Simulation summary

Within HSE12, SrLaNiO4 in I4mm is found to have a magnetic moment of 0.1 μB/atom.
Within HISS, a zirconium-for-hafnium substitution (site 3 of 3) in Hf5In in P4/mmm, no. 123 (1 out of 20) is found to have a density of states within about 0.4 eV of the Fermi level of 0.692 states/eV per atom.
Within PBEsol+DMFT, Y6CoBiSb in P-6, no. 174 is found to have a largest lasting moment of a d shell in the paramagnet of 0.238 μB, a largest instantaneous moment of a d shell of 1.491 μB and a mass enhancement of the quasiparticles of 1.068.
The (100) surface plane of MgCd2Hg2S5 in Imm2, no. 44 (film thickness 6.2 Å) was studied in PBEsol, where its ionization potential equals 5.5 eV.
Sc3CoCu2 in P4/mmm, no. 123 was studied in HSE06, where its calculated band gap equals 0.0 eV.
A neutral Cu vacancy in a sheet of CuAsO2 (32-atom cell) was studied in HSE06, where its calculated widest gap near the Fermi level equals 3.318 eV and its calculated gap between filled and empty levels equals 0.000 eV.
Within HSE06, Hf4ZrCo5 in P4/mmm, no. 123 (remark: doubtful) is found to have a density of states within about 0.2 eV of the Fermi level of 0.300 states/eV per atom and a largest spin moment on one atom of 1.638 μB.
Within LDA, a sulfur-for-nitrogen substitution (site 1 of 2) in CoN2O2I in Pnma, no. 62 (1 out of 16) (remark: doubtful: it includes the strain energy of another functional's geometry) is found to have a substitution energy of 0.4 eV.